Calculated properties

CuHgPCl in I4/mmm, #139 was studied in r2SCAN+rVV10, where its magnetic moment per atom equals 0.00 μ_B/atom.
Within PBEsol, MgBe₂N₂ in P3̄m1, #164 is found to have a calculated Eg^dir of 5.03 eV.
Within HSE06, Ga₂TeSe₂ in Cc, #9 is found to have a calculated Eg^dir of 1.34 eV.
Within HSE06+D3, K₃Cu₄Te₄ in P6₃/mmc, #194 is found to have a formation enthalpy of -0.51 eV per atom.
Within r²SCAN, ZrSi₂N₄ in Cc, #9 is found to have a calculated Eg^dir of 3.18 eV.
CaAu3BiF2 in Pm was studied in r²SCAN, where its ρ equals 10.98 g/cm3, its decomposition energy (negative if stable) equals 60 meV atom⁻¹, its atomization energy per atom equals 4.10 eV per atom and its electronic DOS g(EF) equals 0.20 per eV per atom.
Within r²SCAN, Zr2Re in Cmcm (no spin) is found to have a calculated energy gap of 0.00 eV.
Within r2SCAN+rVV10, Ni₃PdSb₃ in P6₃/mmc, #194 is found to have a ρ of 9.20 g/cm3, a decomposition energy (negative if stable) of 242 meV atom⁻¹, an atomization energy per atom of 3.99 eV per atom and an electronic DOS g(EF) of 0.58 per eV per atom.
Within r2SCAN+U, NbV₃O₈ in C2, #5 is found to have a magnetic moment per atom of 0.33 μ_B/atom.
Within r²SCAN, TaFe₂C in I4/mmm, #139 is found to have a shear modulus G of 123 GPa and a Young modulus of 312 GPa.
Within r²SCAN, HgTeS₃ in R3c, #161 is found to have a calculated energy gap of 1.67 eV.
Cr₂S₃ in Pbcn, #60 was studied in r2SCAN+rVV10, where its average volume per atom equals 16.4 Å3/atom.
Co₃Ni₄H₃ in R3̄m, #166 was studied in r²SCAN, where its largest site-resolved magnetic moment equals 1.65 Bohr magnetons, its volume magnetization μ0M equals 0.62 T, its modulus of the electron spin polarization P(EF) equals 61 % and its energy advantage of parallel spin alignment over the best alternative arrangement equals -5 meV per magnetic atom.
Within r²SCAN, ScV₂Pd₄Sb₄ in I4̄2m, #121 is found to have a formation enthalpy of -0.48 eV per atom.
Within r²SCAN, the (110) surface of HfFe2Si2 in Pbcm is found to have a work function Φ of 4.65 eV.
Within r2SCAN+U, CoPd₂ZrO₆ in P1̄, #2 is found to have a calculated energy gap of 0.17 eV.
Ti(CO₃)₂ in I4̄2d, #122 was studied in r2SCAN+rVV10, where its magnetic moment per atom equals 0.00 μ_B/atom.
Within r2SCAN+U, CoPdTiO₆ in P312, #149 is found to have a formation enthalpy of -1.49 eV per atom.
Ba2(AsO4)F in I-42d was studied in r²SCAN, where its ρ equals 4.93 g/cm3, its decomposition energy (negative if stable) equals 55 meV atom⁻¹ and its atomization energy per atom equals 5.18 eV per atom.
Within r2SCAN+U, Mo2NF3 in Amm2 is found to have an average volume per atom of 13.5 Å3/atom.
Y₃NiHfN₅ in C2/m, #12 was studied in r²SCAN, where its average volume per atom equals 12.7 Å3/atom.
Heusler Ru₂TiSn was studied in r²SCAN, where its shear modulus G equals 123 GPa and its Young modulus equals 312 GPa.
Within r²SCAN, ZrTiMn₂Ge₂ in Pmc2₁, #26 is found to have an average volume per atom of 16.1 Å3/atom.
Within r²SCAN, Cs2EuO2 in Pbcn is found to have a magnetic moment per atom of 0.00 μ_B/atom.
Within HSE06, V₅Tc₅O₂₄ in P2₁2₁2, #18 is found to have a calculated energy gap of 1.50 eV.
Within r²SCAN, HfSi₆ in Cmcm, #63 is found to have an average volume per atom of 18.6 Å3/atom.
Within r²SCAN, Mg₂Os₂O₇ in I4₁22, #98 is found to have a formation enthalpy of -1.70 eV per atom.
Within MS2, Y3Cu4 in Immm is found to have a ρ of 6.17 g/cm3 and an electronic DOS g(EF) of 0.76 per eV per atom.
U2OsGa3 in P63/mmc was studied in r²SCAN, where its shear modulus G equals 67 GPa and its Young modulus equals 169 GPa.
SrLa₂CuO₅ in P4/mmm, #123 was studied in r²SCAN, where its formation enthalpy equals -2.82 eV per atom.
LiCuBe₄ in F4̄3m, #216 was studied in HSE06, where its calculated energy gap equals 0.00 eV.
olivine LiFePO₄ was studied in PBEsol+U+V (each end's U and V by linear response), where its average voltage for full Li extraction (PBEsol+U+V) equals 3.38 V.